DFT results

Within PBEsol ΔSCF on r2SCAN+rVV10 geometries, a C atom (in a molecule with no bond to the surface; bonded to 2 H, N and C; one of 8 alike) of intact adsorbed Hf(NEt2)4 on SiO2(101) (α-cristobalite, OSiMe3: 2.4 nm⁻², OH: 2.4 nm⁻²) (areal coverage of 0.61 per square nanometer) (remark: not checked against measurements; one of several forms of this termination) is found to have a core-level C 1s binding-energy shift (relative to C bonded to 2 H, N and C in gaseous Hf(NEt2)4, a mean over 8 such atoms) of -0.71 eV.